First-principles data

Compound; Symmetry; System; Theory; Remark; Result
KNa4Ca4V4O16F; I-4; -; r2SCAN; -; net magnetization 0.00 μ_B/atom
Sr3PbSeS3; Pm-3m; -; HSE06; -; calculated minimum direct band gap 1.99 eV
SrGaC3; P6/mmm; spin-orbit: if heavy; r2SCAN; -; "electrical resistivity due to phonon scattering at 300 K in the direction of highest conductivity (r²SCAN plus any spin-orbit coupling correction) 10.10 μΩ-cm; resistivity anisotropy ρ_max/ρ_min (r2SCAN, with any spin-orbit correction) 7.82; Ziman resistivity ρe-ph at T = 77 K (r²SCAN plus SOC correction, if any) 2.25 μΩ-cm; relative increase in electron-phonon resistivity with temperature at 300 K in r²SCAN (spin-orbit correction included, if any) 0.428 % per K; Drude relaxation time at 300 K (r2SCAN, with any spin-orbit correction) 23.4 fs; r2SCAN plasma energy including any spin-orbit correction 3.83 eV"
Ta2Nb2V7Ge; P-3m1; -; r2SCAN; -; net magnetization 0.00 μ_B/atom
LaSeS; P2_1/c; (001) face; r2SCAN; -; specific surface energy 0.60 J/m^2
Li2PrGaS4; I-42m; -; r2SCAN; -; volume 19.7 Å^3/atom
IrAlGe; P4mm; -; r2SCAN; -; "shear modulus 73 GPa; E-modulus 188 GPa"
Sr3Ca2YAlSn5O18; P2_1/m; -; HSEsol; -; volume 12.0 Å^3/atom
ScAlTeO6; P321; (10-11) surface; r2SCAN; -; specific surface energy 1.52 J/m^2
NbMoO4; P2_12_12_1; -; r2SCAN+U; -; volume 12.5 Å^3/atom
Ta5Fe6GeSb4; R3m; -; r2SCAN+DMFT at 600 K with a fixed double counting, paramagnetic, with an assumed rate for phonons; -; ρ(T = 600 K) calculated within DMFT 2497 μΩ-cm
LiRh2Ga3; P-3m1; (0001) surface; PBEsol; -; specific surface energy 1.02 J/m^2
Sc5Pt2Au3Sn3Sb2; Imm2; temperature: 300, bands: hse06, carriers: holes, doping: 19; strained cells' levels (r2SCAN, without spin-orbit coupling); -; deformation potential E_def of the valence band 2.3 eV
Cs4AgCl3; Pm-3m; temperature: 600, bands: hse06, doping: 21; r2SCAN's bands fitted to HSE06's (with spin-orbit coupling); -; signed HSE06+SOC energy gap of the underlying bands (negative = overlap) 2.17 eV
Sc4Hf2Tc3Al3; P-3m1; (01-12) face; r2SCAN; -; specific surface energy 1.92 J/m^2
AgP3; I-42d; -; r2SCAN; -; "shear modulus 35 GPa; E-modulus 91 GPa"
CoAl(BO3)2; R32; temperature: 300, grain: 20; Boltzmann equation in r2SCAN; -; "direction-averaged lattice contribution to the thermal conductivity at 300 K from Boltzmann transport theory at the r2SCAN level 40.04 W/mK; worst-direction phonon thermal conductivity kph at 300 K (Boltzmann transport, r2SCAN) 34.93 W/mK; max-to-min anisotropy ratio of the phonon thermal conductivity at 300 K from r²SCAN BTE calculations 1.22; mean relative phonon linewidth at 300 K (BTE, r2SCAN) 0.49 %; off-diagonal fraction κOD/κL at 300 K (BTE, r2SCAN) 1.30 %; isotropically averaged lattice contribution to the thermal conductivity for a crystallite size of 20 nm at 300 K (DFT, r2SCAN) 10.9 W/mK"
Mg2Ti6Zn; I4/mmm; -; LDA; -; net magnetization 0.00 μ_B/atom
BiSb2As; R3m; -; G0W0@r2SCAN; -; "G0W0 quasiparticle lifetime of electrons 2 eV above the Fermi level 14.7 fs; mean free path for inelastic scattering of 2 eV electrons at the G0W0 level 15.9 nm; mean free path for inelastic scattering of 5 eV electrons at the G0W0 level 1.7 nm; G0W0 hole lifetime at 2 eV 21.5 fs; hot-hole inelastic mean free path λh at 2 eV from one-shot GW 18.5 nm"
ScAlO3; Pbcn; -; r2SCAN; -; "Debye sound velocity 4.98 km/s; highest acoustic velocity v_max over all propagation directions 8.82 km/s; lowest elastic wave velocity along any direction 3.85 km/s; characteristic acoustic impedance of the polycrystalline material 27.8 MRayl; Cahill minimum thermal conductivity κ_min at 300 K 1.37 W/mK"
Zr2Ru3SbAs; R3m; -; revTPSS; -; density 9.33 g/cm^3
CaPtSi; P2_13; (210) face; r2SCAN; -; work function 3.84 eV
zinc oxide (ZnO); P4_2/mnm; -; HSE06; or more; HSE06 minimum direct CB1–CB2 splitting near the CBM 3 eV
calcium pyrotantalate (Ca2Ta2O7); Imma; -; HSE06; -; E_form -3.13 eV atom⁻¹